First-principles data

Task: estimate the r2SCAN with spin–orbit coupling result for electrons in AlAsO4 (I-4).
Answer: maximum S²σ/τ at 300 K 3.1 ×10¹⁰ W/(m K² s), maximum S²σ/τ at 600 K 8.6 ×10¹⁰ W/(m K² s) and maximum S²σ/τ at 900 K 15 ×10¹⁰ W/(m K² s)

Q: What does r2SCAN+rVV10 give for PtB2S4O16 (No. 2)?
A: The energy above hull (E_hull) is 6 meV per atom, the cohesive energy is 4.80 eV/atom, the theoretical density is 3.53 g/cc and the SOC-corrected formation energy is -1.464 eV/atom.